DFT results

When the (010) face of La₃Y₂Au₃ (#71) (8.0 Å film) is calculated with HSE06, the calculated band gap is 0.0 eV.
When Sr₃PbCu₂O₄F₄ (#38) is calculated with HSE06, the calculated band gap is 0.0 eV.
We ran HSE06 on the (001) face of TaNb₂W₈ (#12) (20.6 Å film) and found that its calculated band gap is 0.0 eV.
When a sheet of TaMo3Se8 (Pm) (1 layer) is calculated with rVV10, the calculated band gap is 0.0 eV.
When HfWAg (#129) is calculated with HSE06, the calculated band gap is 0.0 eV.
When Nb4InC2P (P-6m2) is calculated with TM, the calculated band gap is 0.0 eV.
When the (101̄1) face of Sr₂CN₂F₂ (#164) (9.6 Å film) is calculated with HISS, the calculated band gap is 4.9 eV.
We ran HSE06 on a thin film exposing the (111) face of Rh₃Ga (about 13 Å thick, with Pt for the outermost Ga) and found that its calculated band gap is 0.0 eV.